First-principles data

- melilite-type Sr2MnGe2OS6: r²SCAN + SOC m_orb(Mn) for M ∥ c 0.005 Bohr magnetons, orbital moment μ_L of Mn for spins parallel to the a axis 0.004 Bohr magnetons
- AlVO3 in P2_1/m: r²SCAN + SOC vanadium orbital moment m_orb for the [1 0 0.01] spin direction -0.034 Bohr magnetons, vanadium orbital moment m_orb for the [−0.20 1 −0.68] spin direction -0.024 Bohr magnetons
- kermesite (Sb2OS2) in P-1, F_O, site 2i at 0.03 0.4 0.07, in the growth that favours it most: r²SCAN+rVV10 with HSE06 band edges (remark: further charges may be stable) ΔH_f (E_F = E_VBM + E_g/2) -0.03 eV
- GeO2(10-11) (P3_121)/LuN(100) (Fm-3m) junction: r²SCAN+rVV10 work of interfacial separation 1.84 J/m2, interfacial dipole 2.47 eV
- GaAl2P3 in Cc, Vac_Al, site 4a at 0.5 0.08 0.5, in the growth that favours it most: r²SCAN with HSE06 band edges (remark: further charges may be stable) formation energy in the +3 charge state with the Fermi level at the valence band maximum 1.51 eV, formation energy in the +2 charge state with the Fermi level at the valence band maximum 2.09 eV, formation energy in the -1 charge state with the Fermi level at the valence band maximum 4.73 eV, formation energy in the -2 charge state with the Fermi level at the valence band maximum 6.11 eV, formation energy in the -3 charge state with the Fermi level at the valence band maximum 7.82 eV
- α-HfW2O8, Al_Hf, in the growth that favours it most: r²SCAN with HSE06 band edges (remark: further charges may be stable) ΔH_f (E_F = E_VBM + E_g/2) 1.05 eV
- ZrV4Mn5 in P4/mmm: r²SCAN + SOC m_orb(Zr) for M ∥ c -0.029 Bohr magnetons, orbital moment μ_L of Zr for spins parallel to the a axis -0.018 Bohr magnetons
- Sc5Ag4Au in P4/mmm, Au-197 Moessbauer spectrometry: r²SCAN Au quadrupole splitting -0.67 mm/s, electric field gradient V_zz at Au -6.32 ×10²¹ V/m², quadrupole asymmetry parameter for gold 0.00